Computed values

| Compound | Symmetry | Functional | Remark | Result |
|---|---|---|---|---|
| In(101) on N-ended TaN(11−21) (ε-TaN structure) | - | r2SCAN+rVV10 | - | work of separation 1.42 J/m²; work of adhesion (at most twice the metal's surface energy) 1.03 J/m²; contact angle 0 degrees; spacing 1.88 Å |
| CdW in contact with amorphous ZrO2 | - | DFT (r2SCAN) | a learned potential made the glass; this method failed a lab check: effective work function on HfO₂ | effective work function 3.96 eV |
| Ni2N | P4/mmm | DFT (r2SCAN) | - | formation energy 0.1 eV/atom |
| cubic CaTe(100)/anti-Ruddlesden-Popper Ca4P2O(001) heterointerface | - | r2SCAN+rVV10 with HSE06 band edges | - | valence offset (film less substrate) 0.303 eV; conduction offset (film less substrate) 0.291 eV |